r2SCAN+rVV10 predicts that the reaction N-H* + Si(nPr)(OMe)3 → N-Si(nPr)(OMe)2* + MeOH (Si(nPr)(OMe)3 = trimethoxy(propyl)silane) on a-Si3N4 with 4.3 NH2/nm² and 4.3 NH/nm² (1.16 nm² surface unit cell) (remark: one patch of a glass that a learned potential made; the slab has a lower form) has a q_B(reacting N, TS) from Bader charge analysis of -1.78 e, a q_B(reacting H, TS) from Bader charge analysis of 0.52 e, a q_B(reacting Si, TS) from Bader charge analysis of 3.17 e and a q_B(reacting O, TS) from Bader charge analysis of -1.24 e.